Simulation summary

formula; space group; system; method; remark; result
Sr2FeO2F2; I4/mmm; -; PBEsol; -; lowest zone-center optical phonon frequency (negative if imaginary) 119.3 cm-1
rhombohedral BiIn2Te; R-3m; -; LDA; -; elastic Debye temperature θD 179.3 K
orthorhombic NiIr; Pmmn; -; AM05; -; bulk elastic modulus 307 GPa
triclinic HgI2Cl; P1; -; r2SCAN+D3(BJ); -; formation energy per atom -0.60 eV/atom
hexagonal Sb2Te; P-3m1; uniaxially strained by -0.8% along [1-100]; rVV10; -; V/N 33.6 Å^3/atom
orthorhombic AlZnMg6; Amm2; -; HSE06; -; V/N 20.7 Å^3/atom
rhombohedral Al5P3Sb2; R3m; -; LDA; -; formation energy per atom -0.38 eV/atom
monoclinic Cd2SrK2S4; C2/m; -; r²SCAN; -; highest Gamma-point phonon wavenumber of the calculated cell 299.5 cm-1
rhombohedral VS2; R-3m; lattice parameters set to NbS2 values; HSE06; -; largest on-site spin moment 1.220 μ_B
SrYCd4; I-4m2; -; r²SCAN; -; N(E) within ~0.2 eV of EF 0.719 states/eV per atom
tetragonal SrSiP; P4/nmm; -; LDA; -; N(E) within ~0.2 eV of EF 0.299 states/eV per atom
cubic Na3SeO4F; P-43m; -; r²SCAN; -; calculated lowest direct bandgap 4.993 eV
trigonal Cu2EuSrAs2; P-3m1; lattice parameters set to SrCaCu2As2 values; PET-OMat-S (machine-learned potential); -; lowest zone-center optical phonon frequency (negative if imaginary) 85.87 cm-1
tetragonal GaIrLaN; P4/nmm; -; HSE06; -; formation energy per atom -0.90 eV/atom
TaGeAs; I4mm; -; TM; -; V/N 16.0 Å^3/atom
tetragonal TiHfN2O; I4mm; (110) in-plane biaxial strain of +1.6%, no out-of-plane cell relaxation; HSE06; -; calculated energy gap 2.11 eV
orthorhombic GaAl4Sb4As; Imm2; -; PBEsol; -; effective mass of electrons 0.09 m₀
trigonal SnPb2STe2; P3m1; -; LAK; doubtful: it relaxed to a cell whose proportions differ from the given one's by over 8%; calculated energy gap 1.13 eV
orthorhombic Si5C; Imm2; at 1.5 gigapascals; PBEsol; doubtful; "electron-phonon coupling strength λ 0.205; electronic mean free path at T = 300 K 12.50 nm"
Mg2STe; P3m1; +2.25% biaxial strain in the (0001) plane; r²SCAN; -; εzz (z normal to the (0001) plane) -1.938 %
orthorhombic Pt3Mo; Pmmn; +1.6% isotropic strain within the (100) plane; MEAM (force field); without LO-TO splitting; highest-frequency Γ mode without LO–TO splitting 233 cm-1
hexagonal SrHOI; P6_3mc; at 1.5 gigapascals; G0W0+BSE; -; n(589 nm) with excitonic effects 1.922
orthorhombic ZrMnCu2Se4; Fmm2; -; PBEsol; doubtful; effective mass of electrons 0.58 m₀
rhombohedral SnLa2BaO6; R3; -; HSE06; -; calculated lowest direct bandgap 5.068 eV
rhombohedral AuMgSr2; R3m; -; HSE06; -; V/N 38.0 Å^3/atom
Ti2TaGe2Si4; C222; -; PBEsol; -; elastic Debye temperature θD 591.8 K
MgBeAsH; P3m1; -; PET-OMat-S (machine-learned potential); -; V/N 13.1 Å^3/atom
LiAuH2; R-3m; -3% uniaxial strain along [11-20], other dimensions held; MACE-MPA-0 (machine-learned potential); without LO-TO splitting; highest-frequency Γ mode without LO–TO splitting 1968 cm-1
tetragonal LiEu4Ba; P4/mmm; -; SevenNet-l3i5 (machine-learned potential); without LO-TO splitting; highest-frequency Γ mode without LO–TO splitting 219 cm-1
tetragonal ZnAg3La4; P4/mmm; -; HSE06; -; lowest zone-center optical phonon frequency (negative if imaginary) 38.70 cm-1
tetragonal Al5ScN6; P-4m2; -; PBEsol; -; effective mass of electrons 0.50 m₀
orthorhombic SnLi2O3; Cmmm; -; WC; -; "Voigt–Reuss–Hill shear modulus 34.35 GPa; Hill Young's modulus EH 93.37 GPa; ν (Hill average) 0.359; longitudinal sound speed in the polycrystalline material 5.805 km/s; S-wave velocity of the polycrystalline material 2.722 km/s"